{"formula": "C8H11ClN4S", "sg": "P-1", "xc": "HSE06", "theoretical direct gap Eg^dir [eV]": 3.93, "theoretical band gap with SOC [eV]": 3.84}
{"formula": "La-Mn-Al compound LaMn₂Al₃", "sg": "#191", "xc": "r2SCAN", "average volume per atom [Å³/atom]": 19.0}
{"formula": "lithium mercury iridium oxide (Li₂Hg₂IrO₆)", "sg": "#12", "xc": "r2SCAN", "local magnetic moment on Ir [μB]": 0.34}
{"formula": "Fr2BiInI6", "sg": "Fm-3m", "xc": "r2SCAN+rVV10", "theoretical direct gap Eg^dir [eV]": 0.28, "theoretical band gap with SOC [eV]": 0.25, "theoretical minimum direct band gap with spin-orbit coupling [eV]": 0.25}